Crystal; Symmetry; Case; measured; Functional; Remark; Result
WMoGeSi3; P4mm; (001)-plane biaxial strain: +1%; -; revTPSS; -; density of states within about 0.2 eV of the Fermi level 0.102 states/eV per atom
BaPb; Cmcm; +1.6% (001) biaxial strain, out-of-plane dimension fixed; -; rSCAN; -; density of states within about 0.2 eV of the Fermi level 0.369 states/eV per atom
Li3Cu; Pm-3m; constrained to the Au3Cu lattice; -; PBE; -; "density of states within about 0.2 eV of the Fermi level 0.386 states/eV per atom; mean Fermi velocity 6.136 10⁵ m/s; Drude plasma energy (mean over directions) 5.652 eV; resistivity times mean free path, ρλ (mean over directions) 11.87 10⁻¹⁶ Ω m²"
HfTa2MoC4; R3m; -; -; SCAN; -; density of states within about 0.2 eV of the Fermi level 0.310 states/eV per atom
LaNiLi; P-62m; -3.6% uniaxial strain along [0001], other dimensions held; -; PBEsol; -; density of states within about 0.2 eV of the Fermi level 0.631 states/eV per atom
PbHgS2; R-3m; on the lattice of CdHgS2; -; PBE; -; "density of states within about 0.2 eV of the Fermi level 0.168 states/eV per atom; mean Fermi velocity 5.298 10⁵ m/s"
MgPtAgGa; F-43m; under 2 GPa pressure; -; PBE; -; "density of states within about 0.2 eV of the Fermi level 0.321 states/eV per atom; mean Fermi velocity 10.16 10⁵ m/s"
titanium nitride (TiN); P63/mmc; -; -; PBE; -; density of states within about 0.2 eV of the Fermi level 0.354 states/eV per atom
In2NAs; R3m; -; -; PBEsol; -; density of states within about 0.2 eV of the Fermi level 0.198 states/eV per atom
PdMg4; Ccce; -; -; WC; -; density of states within about 0.2 eV of the Fermi level 0.406 states/eV per atom
CdAl; Fd-3m; -; -; LDA; doubtful; density of states within about 0.2 eV of the Fermi level 0.346 states/eV per atom
MoNi2Al; Fm-3m; -; -; PBEsol; -; "density of states within about 0.2 eV of the Fermi level 0.827 states/eV per atom; mean Fermi velocity 3.264 10⁵ m/s; shear modulus (Hill average) 48.02 GPa; Young's modulus (Hill average) 134.2 GPa; elastic constant C11 233.1 GPa; elastic constant C12 209.1 GPa"
ordered Hf0.5Zr0.5; P-6m2; -; -; PBEsol; -; "density of states within about 0.2 eV of the Fermi level 0.906 states/eV per atom; mean Fermi velocity 3.046 10⁵ m/s"
orthorhombic platinum silicide; Pnma; applied [100]–[001] shear of +3.6%; -; PBEsol; -; "density of states within about 0.2 eV of the Fermi level 0.226 states/eV per atom; energy relative to the unstrained cell 5.807 meV/atom; shear stress 3.539 GPa"
Bi2Te3-type indium(III) telluride; -; (0001)-plane biaxial strain: +1.2%; -; PBE+D2; -; density of states within about 0.2 eV of the Fermi level 0.278 states/eV per atom
BaHg3; Pm-3m; -; -; r²SCAN; -; density of states within about 0.2 eV of the Fermi level 0.854 states/eV per atom
Fe7Co; P-6m2; -; -; r2SCAN+rVV10; -; "density of states within about 0.2 eV of the Fermi level 1.030 states/eV per atom; spin polarisation near the Fermi level -75.47 %; largest spin moment on one atom 2.570 μB"
RuCo2Cu; Cm; -3% biaxial strain in the (100) plane; -; PBE; doubtful; "density of states within about 0.2 eV of the Fermi level 1.049 states/eV per atom; mean in-plane stress, positive in tension -16.20 GPa"
Co5CuSn2; Pmm2; -; -; rev-vdW-DF2; -; "density of states within about 0.2 eV of the Fermi level 1.456 states/eV per atom; spin polarisation near the Fermi level -64.34 %; largest spin moment on one atom 1.079 μB"
Cd3SbAs; Cmme; -; -; r²SCAN; -; density of states within about 0.2 eV of the Fermi level 0.226 states/eV per atom
CrNiSe2; P-3m1; -; -; r²SCAN; -; "density of states within about 0.2 eV of the Fermi level 0.607 states/eV per atom; mean Fermi velocity 2.539 10⁵ m/s; spin polarisation near the Fermi level -82.57 %; largest spin moment on one atom 2.852 μB"
Ti3V3GeSi2; P-6; on the lattice of Ti3Co3GeSi2; -; LDA; -; density of states within about 0.2 eV of the Fermi level 0.883 states/eV per atom
hexagonal Ag2O; P-3m1; +4.5% biaxial strain in the (0001) plane, other dimensions held; -; LAK; -; "density of states within about 0.2 eV of the Fermi level 0.615 states/eV per atom; mean Fermi velocity 2.752 10⁵ m/s; energy relative to the unstrained cell 25.75 meV/atom; mean in-plane stress, positive in tension 5.210 GPa"
Ti2NiSi6; Immm; -; -; LDA; -; density of states within about 0.2 eV of the Fermi level 0.605 states/eV per atom
Au2PbBi2; Cmcm; constrained to the Au2PbSb2 lattice; -; PBE; -; density of states within about 0.2 eV of the Fermi level 0.520 states/eV per atom
Ge2InSbTe5; P3m1; uniaxial [1-100] strain of +0.8%; -; r²SCAN; -; density of states within about 0.2 eV of the Fermi level 0.270 states/eV per atom
CoFe; Pm-3m; under uniaxial strain of +3% in the [111] direction, other dimensions fixed; unstrained CoFe (Pm-3m): ordered moment 2.9 μB (for Fe); PBEsol; -; "density of states within about 0.2 eV of the Fermi level 0.743 states/eV per atom; spin polarisation near the Fermi level -62.44 %; largest spin moment on one atom 2.731 μB; energy relative to the unstrained cell 10.88 meV/atom; uniaxial stress, positive in tension 10.66 GPa"
α-molybdenum diboride; -; -; -; PBE; -; "density of states within about 0.2 eV of the Fermi level 0.486 states/eV per atom; mean Fermi velocity 6.550 10⁵ m/s"
IrCu; P63/mmc; -; -; r²SCAN; -; "density of states within about 0.2 eV of the Fermi level 1.165 states/eV per atom; mean Fermi velocity 3.159 10⁵ m/s"
SrFeCO2; P4/mmm; under uniaxial strain of +1.5% in the [001] direction, other dimensions fixed; -; r2SCAN+rVV10; -; "density of states within about 0.2 eV of the Fermi level 0.225 states/eV per atom; spin polarisation near the Fermi level 14.20 %; largest spin moment on one atom 2.965 μB"
Fe5Co2PdNi2; P4/mmm; -; -; PBE; -; "density of states within about 0.2 eV of the Fermi level 1.148 states/eV per atom; spin polarisation near the Fermi level -74.80 %; largest spin moment on one atom 2.877 μB"
Ni4PtGe3; Pm; -; -; PBE; -; density of states within about 0.2 eV of the Fermi level 0.494 states/eV per atom